Simulation summary

Crystal & Symmetry & System & Functional & Remark & Result & experimental value \\
\hline
Au2HgGeTe4 & I-42m & on the lattice of Au2HgSiTe4 & TPSS & - & average DOS within approximately ±0.2 eV of the Fermi level 0.124 states/eV per atom & - \\
CdZn2O3 & #156 & - & ωB97X & - & cell volume per atom 13.6 Å3/atom & - \\
La2Rh & #164 & - & r2SCAN & - & average DOS within approximately ±0.2 eV of the Fermi level 0.993 states/eV per atom; average Fermi velocity 3.684 10⁵ m/s; directionally averaged bare plasma frequency 3.773 eV; intraband plasma frequency ω_p (E ∥ ab) 3.727 eV; free-carrier plasma energy in the c direction 3.863 eV; direction-averaged ρλ 15.39 10⁻¹⁶ Ω m² & - \\
Hf4CoAl & #97 & - & rVV10 & - & formation energy per atom -0.23 eV per atom & - \\
Fe2PtPd & P4/mmm & - & SevenNet-0 (machine-learned potential) & - & cell volume per atom 13.9 Å3/atom & - \\
D03 Cu3Al & - & uniaxially strained by -0.75% along [111] & HSE06 & - & theoretical VBM–CBM gap 0.00 eV & - \\
LaCu2Al3 & P6/mmm & - & MACE-MPA-0 (machine-learned potential) & - & compression modulus 86 GPa & - \\
SrPtO3 & #63 & - & HSE06 & - & cell volume per atom 12.3 Å3/atom & - \\
Al5N2PAs2 & #160 & - & PET-OMAD-S (machine-learned potential) & - & elastic stiffness constant C44 35.54 GPa; Hill-averaged Poisson ratio 0.337; Vickers hardness H_V from an empirical formula 5.184 GPa; longitudinal wave speed c_L in a polycrystal 6.422 km/s; polycrystalline transverse sound velocity 3.187 km/s; θ_D from the mean sound velocity 415.1 K & - \\
ZrAuIn & P63/mmc & - & r2SCAN & - & c-axis resistivity scaling figure of merit (ρ_0λ) 24.63 10⁻¹⁶ Ω m² & - \\
AuIn2 & #225 & uniaxially strained by -0.75% along [110] & CHGNet 0.3.0 (machine-learned potential) & - & elastic strain energy 0.041 meV per atom; σ_uniaxial (tensile > 0) -0.069 GPa & - \\
RbCaCO3F & #187 & - & AFQMC & - & energy of cohesion 5.349 eV per atom & - \\
Li3SbSe2Te2 & #35 & - & PBEsol & - & lowest zone-centre optic mode frequency (negative when imaginary) 37.55 1/cm & - \\
Pt3Al & #187 & lattice parameters set to Au3Al values & SCAN & doubtful & average Fermi velocity 4.519 10⁵ m/s & - \\
tialite (Al2TiO5) & - & - & PBEsol & without LO-TO splitting & maximum zone-center phonon frequency (no LO-TO splitting) 871 1/cm & - \\
Pd7Cu & #225 & - & vdW-DF3-opt1 & - & average DOS within approximately ±0.2 eV of the Fermi level 1.513 states/eV per atom; G_VRH 54.80 GPa; Young's modulus (Voigt–Reuss–Hill average) 150.3 GPa; elastic stiffness constant C11 237.5 GPa; elastic stiffness constant C12 173.3 GPa; elastic stiffness constant C44 78.40 GPa & - \\
ZrC2 & #191 & - & r2SCAN & - & ρ 6.491 g/cc; average nearest-neighbor distance ⟨d_NN⟩ 2.067 Å; lattice parameter along the a axis 3.221 Å; lattice parameter c 3.281 Å; mean C-site bond distance (CN = 3) 1.860 Å & - \\
Ti2MoNbC4 & P4mm & - & PET-MAD-S 1.6 (machine-learned potential) & without LO-TO splitting & maximum zone-center phonon frequency (no LO-TO splitting) 632 1/cm & - \\
Y2SeH4 & #166 & - & HSE06 & - & formation energy per atom -1.11 eV per atom & - \\
Rb6Cl2I3Br & #5 & - & HSE06 & doubtful: it includes the strain energy of another functional's geometry & ΔH_mix relative to Rb3ClBr2 (Immm) and Rb3ClI2 (Immm) 3.129 meV per atom & - \\
Cd3In & #221 & - & HSE06 & - & lowest zone-centre optic mode frequency (negative when imaginary) 60.43 1/cm & - \\
H & #205 & - & HSE06+D3 & doubtful: the pseudopotential, basis or grid may have caused an error & ρ 0.158 g/cc & H2 (solid, P63/mmc): density = 0.087 g/cm³ (14 K) \\
SiN & #58 & - & AFQMC & - & energy of cohesion 5.778 eV per atom & - \\
AgIn3As2Se2 & #115 & - & LDA & - & cell volume per atom 27.5 Å3/atom & - \\